{"compound": "orthorhombic Fe2TlTe3", "space_group": "No. 63", "system": "↑↓↑↓ spin order", "method": "DFT (PBEsol)", "mean distance to the closest neighbouring atom [Å]": 2.628}